At the PBEsol level, the band of the C-H stretch of CH bonded to two C and Ru (5 modes per cell) at the reacting site before the step O-Ru(C5H5)* + H2O + H2O → O-Ru(OH)* + CpH + H2O (earlier: RuCp2 binds at O-H and loses Cp as CpH) on α-cristobalite SiO2(101) with a single-silanol density of 4.9 nm⁻² (1.6 nm² cell) shows an average bond length for the stretching mode of 1.092 Å.